{"compound": "interstitial H in amorphous InGaZnO4 of low density (5.53 g/cm³)", "system": "168-atom sample no. 4", "method": "HISS", "remark": "a learned potential made the glass; not checked against measurements; corrected for the glass's own relaxation", "E_CBM − ε(+1/-1) for the lowest-energy site at each q (hydride only at q = -1) [eV]": -0.41, "E_C − ε(+1/-1) with each charge state at its lowest-energy site [eV]": -0.07}